[PBEsol] cubic Cu [Fm-3m], interstitial carbon atom at the 1/2⟨110⟩ edge dislocation, b = 1/2⟨110⟩, line direction ⟨112⟩, slip plane (111), defect spacing of 8.7 Å along the line: nearest-neighbor distance of C at the dislocation core = 1.89 Å, Löwdin charge on C at the dislocation core = -1.38 e, lowest-energy site to core center distance = 5.8 Å, excess Voronoi volume of the lowest-energy site, evaluated in the undecorated dislocation core = 4.5 %
[rev-vdW-DF2] bare Rh(111) surface, ordered monolayer of the thiol C18H38S (R-SH → RS* + ½ H2, R = octadecyl), surface density 4.6 molecules per nm², 2 in each cell: number of gauche torsions along the tails, Ng = 0 per cell, average number of bonds formed with the substrate = 2.5 per molecule, bond length ⟨r(S_mol–Rh_surf)⟩ = 2.39 Å
[binary-encounter-Bethe (BEB) theory on Hartree-Fock orbitals with an ωB97M-V threshold] gaseous AuCl(PH3), name: chloro(phosphine)gold (remark: not checked against measurements; Hartree-Fock's electronic state may differ from DFT's): maximum total electron-impact ionization cross section = 13.6 Å², energy of the electron-impact ionisation cross-section maximum = 70 eV
[transition-state theory on rev-vdW-DF2//r2SCAN+rVV10] β-phase Si3N4(0001) covered by 6.0 OH and 6.0 NH per nm², reaction Hacac → acac* + H* (by O-H scission, opening one of the surface's Si-N bonds; Hacac = acetylacetone (enol)), lateral cell area 1.50 nm², under 10 Pa of gas (remark: this method missed its lab check on sticking probabilities; the slab has a lower form; with estimated vibrations): log10 of the forward rate constant from the adsorbed state (s⁻¹) at 250 °C = -7.5